First-principles data

1. TaNbGe4 [#12], (110) facet, 9.4 Å thick: HSE12+SOC (remark: doubtful: it includes the strain energy of another functional's geometry) specific surface energy 1.9 J m-2
2. CdAlSbSe [#160], (11-20) facet, 10.8 Å thick: HSE specific surface energy 0.4 J m-2
3. Zr3Ga3Al [#12], (001) facet, 12.6 Å thick: GGA-PBEsol specific surface energy 2.0 J m-2
4. Sr2O5I [#5], (100) facet, 9.1 Å thick: GGA-PBEsol specific surface energy 0.9 J m-2